First-principles data

Pd4Ba3P4 (P1) / DFT-r2SCAN / theoretical density 5.50 g/cm3 / cohesive energy of the solid 4.18 eV per atom / total density of states (TDOS) at EF 0.416 per eV per atom
Al4Ca (I4/mmm) / DFT-r2SCAN / theoretical density 2.34 g/cm3 / formation energy with respect to competing phases 1 meV atom⁻¹ / cohesive energy of the solid 3.51 eV per atom / total density of states (TDOS) at EF 0.28 per eV per atom [measured: Al4Ca (phase not stated): density 2.33 g/cm³ (X-ray density)]
Ir2Sc2B8H (Pm), spin-paired calculation / DFT-r2SCAN / theoretical density 7.94 g/cm3 / cohesive energy of the solid 6.16 eV per atom / total density of states (TDOS) at EF 0.155 per eV per atom
YBaLiTe3 (Cmcm) / r²SCAN+rVV10 / theoretical density 5.33 g/cm3 / cohesive energy of the solid 4.36 eV per atom
BiPb2F7 (Imm2) / DFT-PBEsol / theoretical density 8.22 g/cm3
brannerite-type MgV2O6 (C2/m) / DFT-r2SCAN / theoretical density 3.66 g/cm3 / formation energy with respect to competing phases 13 meV atom⁻¹ / cohesive energy of the solid 5.77 eV per atom
Ir3Zn (Imm2) / DFT-r2SCAN / theoretical density 18.99 g/cm3 / formation energy with respect to competing phases -2 meV atom⁻¹ / cohesive energy of the solid 5.83 eV per atom / total density of states (TDOS) at EF 0.44 per eV per atom
FeBa2O4 (I4/mmm) / r²SCAN+U / theoretical density 6.22 g/cm3 / formation energy with respect to competing phases -30 meV atom⁻¹ / total density of states (TDOS) at EF 0.08 per eV per atom
AlGaSeS2 (P-3m1) / optB86b-vdW / theoretical density 3.75 g/cm3
ThRh3 (Pm-3m) / DFT-PBE / theoretical density 12.78 g/cm3 / formation energy with respect to competing phases -62 meV atom⁻¹ / cohesive energy of the solid 6.57 eV per atom / total density of states (TDOS) at EF 0.85 per eV per atom
VPbO3Cl (Pca21) / r²SCAN+rVV10 / theoretical density 6.26 g/cm3 / formation energy with respect to competing phases 38 meV atom⁻¹ / cohesive energy of the solid 5.08 eV per atom
blue gold (In2Au) / r²SCAN+rVV10 / theoretical density 10.20 g/cm3 / formation energy with respect to competing phases -60 meV atom⁻¹ / cohesive energy of the solid 3.33 eV per atom / total density of states (TDOS) at EF 0.32 per eV per atom [measured: density 10.3 g/cm³]
KSi3P3 (P2/m), spin-paired calculation / r²SCAN+rVV10 / theoretical density 2.10 g/cm3 / cohesive energy of the solid 4.07 eV per atom
Ga3NiCo2 (P-3m1) / DFT-PBE / theoretical density 8.75 g/cm3 / formation energy with respect to competing phases 29 meV atom⁻¹ / cohesive energy of the solid 4.05 eV per atom / total density of states (TDOS) at EF 0.39 per eV per atom
TlMn3C (Pm-3m) / DFT-r2SCAN / theoretical density 8.79 g/cm3 / formation energy with respect to competing phases 79 meV atom⁻¹ / cohesive energy of the solid 3.86 eV per atom / total density of states (TDOS) at EF 0.30 per eV per atom
AuHf2 (I4/mmm) / r²SCAN+rVV10 / theoretical density 15.29 g/cm3 / formation energy with respect to competing phases -65 meV atom⁻¹ / cohesive energy of the solid 6.19 eV per atom / total density of states (TDOS) at EF 0.28 per eV per atom